Calculated properties

## (101) surface of α-cristobalite SiO2 with 4.9 Q³ silanols/nm², band of the O-H stretch of OH bonded to Zr (the 2nd highest in wavenumber of 3 such; one mode per cell) at the reacting site before the step Zr-O-H* + Hf(NMe2)4 → Zr-O-Hf(NMe2)3* + HNMe2 (earlier: ZrCl4 binds at O-H and loses Cl as HCl, then H2O replaces the grafted group's Cl with OH, releasing HCl (three times)), lateral cell size 1.6 nm²
DFT (PBEsol) results
remark: not checked against measurements; rough, from few k-points
infrared intensity per cell, sum of the two in-plane polarizations: 150 km/mol